{"compound": "tetragonal YAgSb₂ (yttrium silver antimonide)", "space_group": "P4/nmm, #129", "method": "DFT (r2SCAN)", "incompressibility [GPa]": 70}
{"compound": "Li2Mg5Ni3O10", "space_group": "P-1", "method": "DFT (r2SCAN)", "incompressibility [GPa]": 163}
{"compound": "ZrTlB", "space_group": "P-6m2", "method": "DFT (r2SCAN)", "incompressibility [GPa]": 114}
{"compound": "orthorhombic intermetallic Y₃Au₄In₂", "space_group": "Amm2, #38", "method": "DFT (r2SCAN)", "incompressibility [GPa]": 95}